First-principles data

Calculations on the LiNiSb(110) surface [F-43m, no. 216] with RPBE (remark: relaxed again to a volume 10% larger than its try's) yield a DFT-RPBE adsorption energy E_ads of H of -0.15 eV.

Calculations on the Ru7Nb3O20(100) surface [P2_1/m, no. 11] (slab: large) with RPBE yield a DFT-RPBE adsorption energy E_ads of H of 0.25 eV.

Calculations on the anilite Cu7S4(101) surface (slab: large) with RPBE yield a DFT-RPBE adsorption energy E_ads of H of 0.25 eV.

With RPBE, we obtain for the Sr3Ru4Sn13(100) surface [Pm-3n, no. 223] (slab: large) a DFT-RPBE adsorption energy E_ads of H of -0.37 eV, a ΔE_CH3* (RPBE) of 0.73 eV and a RPBE ΔΔE_ads (H − CH3) of -1.09 eV.

With RPBE, we obtain for the Co4Ga3Ge(110) surface [Im-3m, no. 229] a DFT-RPBE adsorption energy E_ads of H of -0.24 eV, a DFT-RPBE adsorption energy E_ads of S of -1.08 eV and a RPBE adsorption energy of H relative to that of S of 0.84 eV.

Calculations on the (001) surface of Ca4WO7 [P21] with RPBE yield a DFT-RPBE adsorption energy E_ads of H of 0.31 eV.

With RPBE, we obtain for the Sr4Ru7P8(001) surface [P4_2/mmc, no. 131] (slab: large) a DFT-RPBE adsorption energy E_ads of H of 0.23 eV, a ΔE_CH3* (RPBE) of 0.94 eV and a RPBE ΔΔE_ads (H − CH3) of -0.70 eV.

With RPBE, we obtain for the Rb2SrSnO4(100) surface [I-4, no. 82] (remark: relaxed again to a volume 9% larger than its try's) a DFT-RPBE adsorption energy E_ads of H of -0.25 eV.

Calculations on the (110) surface of LiPd2ScTe2 [P-4m2] with RPBE yield a DFT-RPBE adsorption energy E_ads of H of 0.49 eV.

With RPBE, we obtain for the (001) surface of Nb3Sn2B4 [Immm] (slab: large) a DFT-RPBE adsorption energy E_ads of H of 0.24 eV.

Calculations on the (11-20) surface of BaCdOTe [R3m] with RPBE (remark: relaxed again to a volume 13% larger than its try's) yield a DFT-RPBE adsorption energy E_ads of H of 0.08 eV.

Calculations on Zr2Ni3Pd6Sn [P6_3/mmc, no. 194] (slab: large) with RPBE yield a DFT-RPBE adsorption energy E_ads of H of -0.73 eV, a ΔE_CO* (RPBE) of -1.87 eV and a RPBE ΔΔE_ads (H − CO) of 1.13 eV.

Calculations on the MoFeAs2(101) surface [P2_1/m, no. 11] (slab: large) with RPBE yield a DFT-RPBE adsorption energy E_ads of H of -0.14 eV, a DFT-RPBE adsorption energy E_ads of Cl of -0.60 eV and a RPBE adsorption energy of H relative to that of Cl of 0.46 eV.

With RPBE, we obtain for the Ni2Cu2Zn3Ge(110) surface [P4/mmm, no. 123] (remark: relaxed again to a volume 10% larger than its try's) a DFT-RPBE adsorption energy E_ads of H of -0.12 eV.

With RPBE, we obtain for Mg3Rh2Cu2CdSb4 [P-4m2, no. 115] a DFT-RPBE adsorption energy E_ads of H of -0.21 eV.

Calculations on the Y4BiSb3(100) surface [Pm-3m, no. 221] (slab: large) with RPBE yield a DFT-RPBE adsorption energy E_ads of H of 0.85 eV, a ΔE_CO* (RPBE) of -0.46 eV and a RPBE ΔΔE_ads (H − CO) of 1.31 eV.

Calculations on the Pd2Au10Sn3(23-1) surface [Cm, no. 8] (slab: large) with RPBE yield a DFT-RPBE adsorption energy E_ads of H of 0.05 eV, a DFT-RPBE adsorption energy E_ads of O of 1.56 eV and a RPBE adsorption energy of H relative to that of O of -1.51 eV.

With RPBE, we obtain for the (100) surface of Ca2Pd2Sb [Immm] a DFT-RPBE adsorption energy E_ads of H of -0.24 eV, a ΔE_CO* (RPBE) of -0.94 eV and a RPBE ΔΔE_ads (H − CO) of 0.70 eV.

Calculations on the (10-14) surface of LuTiN2 [R-3m] with RPBE yield a DFT-RPBE adsorption energy E_ads of H of 0.04 eV.

With RPBE, we obtain for the (10-10) surface of MgZn2O3 [P31m] a DFT-RPBE adsorption energy E_ads of H of 0.54 eV.

Calculations on the Sn5As6(0001) surface [P-3m1, no. 164] with RPBE yield a DFT-RPBE adsorption energy E_ads of H of 0.68 eV.

Calculations on the Li2MgO2(001) surface [P4_2/nmc, no. 137] with RPBE (remark: relaxed again to a volume 8% larger than its try's) yield a DFT-RPBE adsorption energy E_ads of H of 1.31 eV.

With RPBE, we obtain for the (001) surface of NbPd3Te [Pmmn] a DFT-RPBE adsorption energy E_ads of H of -0.06 eV.

Calculations on the Ni20Zn2GaB6(111) surface [Fm-3m, no. 225] with RPBE yield a DFT-RPBE adsorption energy E_ads of H of -0.51 eV, a ΔE_OH* (RPBE) of -0.31 eV and a RPBE ΔΔE_ads (H − OH) of -0.19 eV.